DFT results

DFT-r2SCAN predicts that Si substituting for Al at the coincidence interface of RuAl(110) with Ti-terminated TiN(111) (substituting for Al 1.3 Å from the interface plane, one solute atom per 1.64 nm², matched at 13:21 surface cells, rotated by 11.3°, TiN strained by 1.7% and -1.2%) (remark: not checked against measurements; an idealized interface, with no sites tried inside the TiN) has an energy of the segregated solute minus that of the solute on a substitutional site in bulk RuAl of 0.07 eV.

optB88-vdW//rev-vdW-DF2 gives the reaction CH* → C* + H* on Al-terminated γ-TiAl(110) (remark: the same calculation in rev-vdW-DF2 missed its lab check) an activation barrier relative to the adsorbed reactant of 1.19 eV.

r2SCAN+rVV10 gives one Al atom on free-standing monolayer 1H-WS2 with O in place of one S of the upper face (where it lands from above, in a periodic sheet of 81 atoms) (remark: the spin state depends on the k-mesh) a HOMO energy referenced to vacuum at the atom-bearing face of -4.02 eV and an E_LUMO − E_vac (atom side) of -3.94 eV.

optB88-vdW//rev-vdW-DF2 predicts that the reaction Al(CH3CH(CH2)CH3)F2* → Al(CH3CH(CH2)CH3)F* + F* on Al-terminated Al3Ta(110) (remark: this method puts whole depositions too far uphill) has a reaction energy E_rxn, non-interacting separate adsorbates of 0.76 eV.

harmonic transition-state theory on RPBE//rev-vdW-DF2 predicts that CH₃NH(a) → CH₃N(a) + H(a) on the Si-terminated (111) face of NiSi₂ has a log10 of the forward rate constant in s⁻¹ at 200 °C of -5.5, a log10 of the forward rate constant in s⁻¹ at 300 °C of -2.4, a log10 of the forward rate constant in s⁻¹ at 400 °C of -0.2 and a log10 of the site-normalized backward rate constant in s⁻¹ at unit coverages, 300 °C of 7.3.

rev-vdW-DF2 on r2SCAN+rVV10 geometries predicts that the reaction Si-CH3 + HBr → Si-Br + CH4 of one molecule with one Si-CH3 bond in Si₂₇C₁₈O₄₅H₅₄ supercell representing low-k OSG (SiCOH) with 2 terminal methyls per 3 Si (at one 1.85 Å bond picked for a low transition state, with the attacked Si bonded to 3 O and 1 C, and the leaving C to 3 H and 1 Si at angles of 110°, 111° and 112° to the bond) (remark: barely checked against measurements; the glass is a bond-switching model; probably about 0.2 eV too low, to judge by coupled cluster on molecules) has a transition state energy E_TS (referenced to the free gas and pristine glass) of 1.20 eV and a barrier height from the molecule's lowest-energy configuration adjacent to the bond of 1.51 eV.

r2SCAN ΔSCF on r2SCAN+rVV10 geometries predicts that a Hf atom (in Br3Hf; bonded to 3 Br, and to 2 O of the surface) of the adsorbed product of the step O-H* + HfBr4 → O-HfBr3* + HBr on (101) face of alpha-cristobalite SiO₂ carrying 4.9 hydroxyls per square nanometre as single silanols (coverage 0.61 per nm²) (remark: its lab check passed, but had no case like this; its calibration, in a metal, may not carry over; the product may have lower forms; less sure for a transition metal in a compound) has a binding energy E_b of the hafnium 4f7/2 level with respect to the vacuum level of the surface without adsorbates (calibrated to one measured line) of 23.10 eV.

r2SCAN+rVV10 predicts that CO adsorbed on H-terminated Ge(100)-(2×1) with one H per dimer atom (coverage 0.78 per nm², intact) has a closest nonbonded contact between adsorbate C and surface Ge of 3.56 angstrom and a largest adsorption-induced change in C-O bond length of 0.001 angstrom.

optB88-vdW on rev-vdW-DF2 geometries predicts that an ordered monolayer of the phosphonic acid C4H11O3P (R-PO(OH)2 → RPO3* + H2, R = butyl) on bare (100)-oriented copper surface (5.26 molecules per nm², 2 per cell) (remark: not checked against measurements; noisy by about 0.05 eV) has a bare-substrate work function of 4.83 eV.

r2SCAN-D4//PBE0-D3(BJ) gives the gas-phase reaction AlHMe2 + NH3 → AlMe2(NH2) + H2 (remark: not checked against measurements) a reaction enthalpy ΔH_r at T = 298 K of -93.4 kJ/mol.

rev-vdW-DF2 predicts that AlH(CH₂CHCH₂)(a) → Al(CH₂CHCH₂)(a) + H(a) on RhAl(110)-Al/Rh (remark: this method missed its lab check) has an activation barrier relative to the adsorbed reactant of 0.03 eV.

rev-vdW-DF2//r2SCAN+rVV10 gives the reaction N-H* + HfCpCl3 → N-Hf(C5H5)Cl2* + HCl (HfCpCl3 = trichloro(cyclopentadienyl)hafnium) at a full inhibitor layer of acetic acid (bound by AcOH + NH2* → C2H3O2* + NH3; 4.3 per nm²), less one molecule per cell, on amorphous Si₃N₄ with surface densities of 4.3 NH₂ and 4.3 NH per nm² (1.16 nm² cell) (remark: not checked against measurements; its edge-sharing tetrahedra may be unusually reactive; one patch of a glass that a learned potential made; the slab has a lower form) an apparent barrier (transition state vs. separated reactants) of 0.41 eV, a transition-state energy relative to the adsorbed state of 1.59 eV, a change in transition-state energy on inhibition, inhibited minus uninhibited, most favourable site on each surface of 0.91 eV, a ΔE_r for forming the adsorbed products from the non-interacting reactants of 0.41 eV and a reaction energy between isolated reactants and isolated products of 0.10 eV.

transition-state theory on HSE06-D3(BJ)//r2SCAN+rVV10 with a ωB97M-V cluster correction gives the etch step (*Si)SiBr3 + Br2(g) → *SiBr + SiBr4(g) (Br2 breaking the last Si-Si back bond) on Si(111) covered by 1 ML H (one per top Si atom) (1.15 nm² cell) (remark: r2SCAN+rVV10 missed its lab check on barriers; a lower path may exist) a base-10 logarithm of the forward rate per unoccupied site in s⁻¹, from the gas at 1 Torr, 25 °C of -25.0, a base-10 logarithm of the forward rate per unoccupied site in s⁻¹, from the gas at 1 Torr, 250 °C of -13.4, a base-10 logarithm of the forward rate per unoccupied site in s⁻¹, from the gas at 1 Torr, 600 °C of -7.1, a log10(k/s⁻¹) from the adsorbed state at 25 °C of -20.5, a log10(k/s⁻¹) from the adsorbed state at 250 °C of -6.4 and a log10(k/s⁻¹) from the adsorbed state at 600 °C of 1.1.

RPBE//rev-vdW-DF2 gives Mo(NH₂)Br* dissociation to MoBr* + NH₂* on β-Mo₂N(001) (Mo/N termination) (remark: the program warned about an electronic state) an activation barrier relative to the adsorbed reactant of 1.21 eV.

DFT-HSE06 gives Zn on Ga's site in InGaZnO4 [P2/m] (Ga and Zn ordered in rows, charge +1, spin 1, about Cs symmetry, nucleus: In with 6 O at 2.14 to 2.24 Å, 3.28 Å from the atom with the most spin, mean of 2 alike) (remark: the isotropic part lacks core polarization) a Fermi contact hyperfine parameter a of ¹¹⁵In of -12.8 MHz and an anisotropic ¹¹⁵In hyperfine interaction constant b (A∥ = a + 2b) of 0.22 MHz.

HSE06 on r2SCAN geometries gives an O atom (bonded to 4 In and 1 Zn; 2.66 Å from the defect) at an O vacancy holding one H (charge -1; as H on metal; the missing O was bonded to 2 In and 2 Zn; nearest metals Zn at 2.0 Å, In at 2.3 Å, In at 2.4 Å, Ga at 2.5 Å and Zn at 2.6 Å) in amorphous In-Ga-Zn oxide (In:Ga:Zn = 3:1:1) (remark: such values missed their lab check; a learned potential made the glass; it may ionize in a larger cell; metals trap two of the electrons, and in HSE06 such forms are almost never as stable as charge +1) an oxygen-17 quadrupolar coupling C_Q of -2.22 MHz.